clean monoclinic ZrO2(-111) slab, surface Zr atom (bonded to 6 O, and to N of the adsorbate; 0.8 Å below the adsorbate-free surface's top heavy atom; one of 2 alike) beside intact adsorbed Ta(NMe2)5, coverage 0.75 per nm² | HSE06 ΔSCF on r²SCAN+rVV10 geometries (remark: its lab check passed, but had no case like this; partly dissociated, with a bond stretched by over 18%; less sure for a transition metal in a compound) | core-level Zr 3d5/2 binding-energy shift (relative to the substrate's own line): -0.16 eV